| formula | case | theory | remark | result |
|---|---|---|---|---|
| a regular Zn-O bond near the interface of amorphous HfO2 on amorphous InGaZn4O7 | 1.9 Å into the amorphous InGaZn4O7 from interface 2, total charge 0, reaction: among the atoms of Zn-O + HF, a step that breaks Zn-O, Zn-F, O-Hf, Hf-O and O-H and forms Zn-F, O-Hf, O-H and Hf-O | HSE06 | one path at one site in one model; a more direct path may be much lower; may include a change elsewhere in the stack; not checked against measurements | energy of the transition state relative to the neutral site alone and HF in the gas 0.30 eV |
| an O vacancy near the interface of amorphous SiO2 on amorphous InGaZnO4 (model 2) | 1.8 Å into the amorphous SiO2 from interface 1, total charge 0, reaction: Si-Si + HF → Si-F + H-Si | HISS | one path at one site in one model; may include a change elsewhere in the stack; not checked against measurements | energy of the transition state relative to the neutral site alone and HF in the gas 0.92 eV; energy of the final state relative to the neutral site alone and HF in the gas -3.32 eV |
| ordinary Hf–O bond in the vicinity of the interface of amorphous HfO2 on amorphous In2O3 | 2.0 Å into the amorphous HfO2 from interface 1, total charge 0, reaction: among the atoms of Hf-O + HF, a step that breaks O-H and forms O-H | r²SCAN | one path at one site in one model; a more direct path may be much lower; not checked against measurements | energy of the transition state relative to the neutral site alone and HF in the gas -0.34 eV |
| non-defect Si–Si bond near the interface of Si(001) covered by Si4O5N2 | 0.1 Å into the amorphous Si4O5N2 from interface 2, total charge 0, reaction: Si-Si + HF → Si-F + H-Si | RPBE | one path at one site in one model; not checked against measurements | energy of the transition state relative to the neutral site alone and HF in the gas 2.01 eV; energy of the final state relative to the neutral site alone and HF in the gas 1.26 eV |